Simulation summary

crystal  method  remark  activation energy Ea (reference: reactants adsorbed separately) [eV]
step in which adsorbed CH3N(C)CH2CHCH2 and adsorbed O react to give adsorbed CH3N(C)CH2CCH2 and adsorbed OH on Ni(111)  rev-vdW-DF2  this method missed its lab check  1.36